Computed values

gaseous Cr(C2Me2)(CO)4 (name: (2-butyne)tetracarbonylchromium) was studied in ωB97M-V//ωB97X-D3(BJ), where its Cr 3d character of the vertically ionized orbital equals 60 %, its C 2p character of the vertically ionized orbital equals 18 %, its O 2p character of the vertically ionized orbital equals 17 % and its RMS radius of the vertically ionized orbital equals 1.7 Å.